DFT results

With r2SCAN ΔSCF on r2SCAN+rVV10 geometries, we obtain for a C atom (bonded to 3 H and C) of gaseous ethoxytrimethylsilane (SiMe3(OEt)) (isolated molecule) a C 1s BE (vs. E_vac, one-point calibration to experiment) of 290.51 eV, a C 1s chemical shift referenced to the carbon atom bonded to 4 H in the free CH₄ molecule of -0.33 eV, a ΔBE_initial(C 1s) vs. C bonded to 4 H in CH₄(g) of 0.20 eV and a C 1s BE shift due to final-state effects, referenced to C with 4 bonded H neighbors in CH₄ vapor of -0.53 eV. With r2SCAN+rVV10, we obtain for Er-doped tetragonal (P42/nmc) ZrO₂ with Er on 6.25% of cation sites and compensating vacancies on 1.56% of O sites (coherent with the (111) plane of the polar phase at +2% biaxial strain, in its own most stable orientation, one SQS supercell (Zr₃₀Er₂O₆₃)) (remark: this method missed its lab check; the tetragonal cell is distorted, and is tetragonal only on average) an orientationally averaged static dielectric constant, clamped cell of 36.4, a static permittivity normal to the film at fixed strain, with its fourfold axis at about 55° to the film's normal of 27.2, a smallest principal component of the clamped static dielectric tensor of 20.3, an ε_2^S (static, ε_1^S ≤ ε_2^S ≤ ε_3^S, principal values) of 33.3 and a highest principal component of the static clamped-strain permittivity of 55.5. With DFT-r2SCAN, we obtain for an Er-on-Mg substitution in MgO (Fm-3m, #225) (in the q = +1 charge state) an Er off-site displacement Δr of 0.00 angstrom. With r2SCAN+rVV10, we obtain for Cl-covered cubic TaN(100) at a coverage of 5.2 Cl atoms/nm², starting from the clean surface (A = 0.77 nm² per surface cell) (remark: r2SCAN+rVV10's magnetism here may be an artefact; the starting surface has a lower form) a mean net atomic charge (Bader) of added Cl with 1 Ta neighbours of -0.60 e and a mean Cl-Ta bond distance for added Cl coordinated to 1 Ta of 2.349 angstrom. Calculations on an O atom (bonded to 2 In and 1 Zn; 3.13 Å from the defect) at an O vacancy holding one H (charge -1; as H on metal; the missing O was bonded to 2 In and 1 Zn; nearest metals In at 1.6 Å, In at 1.8 Å, Zn at 2.2 Å, Zn at 2.6 Å and In at 3.4 Å) in amorphous InGaZnO4 of low density (5.24 g/cm³) with DFT-r2SCAN (remark: such values missed their lab check; a learned potential made the glass; metals trap two of the electrons, and in HSE06 such forms are almost never as stable as charge +1) yield an electric quadrupole coupling constant C_Q of the O-17 nucleus of 5.58 MHz and an electric-field-gradient (EFG) asymmetry η of 0.69. With PBE0-D3(BJ)//ωB97X-D3(BJ), we obtain for the gas-phase dissociative electron attachment e⁻ + Ir(Me-amd) → Ir + Me-amd⁻ (Me-amd: N,N'-dimethylacetamidinato) (remark: not checked against measurements; includes a large, rough spin-orbit shift) a thermochemical reaction threshold ΔE(0 K) of 1.35 eV. With CCSD(T)//ωB97X-D3(BJ), we obtain for the gas-phase dissociative electron attachment e⁻ + ZrCl2 → ZrCl⁻ + Cl (remark: not checked against measurements) a thermochemical reaction threshold ΔE(0 K) of 4.15 eV. With DFT-r2SCAN, we obtain for a F-on-O substitution complexed with a Si-on-Hf substitution in ordered Hf₀.₅Zr₀.₅O₂ (Pc, #7) (+1 charge state, polar o-phase, Hf and Zr ordered on alternate (001) planes, O site with O–Hf = 2.04–2.13 Å (×2) and O–Zr = 2.17 Å (×1)) a Bader partial charge q on one oxygen atom lying 4.2 Å from the defect center of -1.32 e and a Bader partial charge q on one oxygen atom lying 4.5 Å from the defect center of -1.32 e. With HISS, we obtain for an N dangling bond (backed by two Si) near the interface of Si3N4 on Si(001) (4.2 Å into the amorphous Si3N4 from interface 2) (remark: one site in one model; one charge is only metastable; the same calculation in HSE06 missed its lab check) a Fermi energy relative to the Si VBM at which charge states +1 and 0 are equally stable of -1.26 eV. Calculations on the gas-phase reaction SiH2Br2 → SiBr2 + H2 with ωB97M-V//PBE0-D3(BJ) yield a ΔH_rxn at 298 K of 135.8 kJ/mol, a reaction free energy at 298 K and 1 bar of 98 kJ/mol, a reaction free energy at 500 K and 1 bar of 72 kJ/mol and a reaction free energy at 700 K and 1 bar of 46 kJ/mol. With r2SCAN ΔSCF on r2SCAN+rVV10 geometries, we obtain for a Mo atom (in MoO2; bonded to 2 O, and to 4 Mo of the surface) of the adsorbed product of the step MoO2Cl* → MoO2* + Cl* (earlier: MoO2Cl2 dissociates at its bond to Cl) on bare Mo(110) (coverage 0.89 per nm²) (remark: its lab check passed, but had no case like this; the product may have lower forms; less sure for a transition metal in a compound) a Mo 3d5/2 BE (vs. E_F, one-point calibration to experiment) of 227.95 eV, a Mo 3d5/2 chemical shift referenced to the substrate's own Mo 3d5/2 line of 0.05 eV, an initial-state contribution to the substrate-referenced molybdenum 3d5/2 binding-energy shift of 0.29 eV and a Mo 3d5/2 final-state shift vs. the substrate line of -0.24 eV. Calculations on atomic hydrogen on the bare NiAl(110) surface (1.08 adsorbates per nm²) with vdW-DF2 yield a length of the shortest adsorbate-to-surface H-Ni bond of 1.74 angstrom.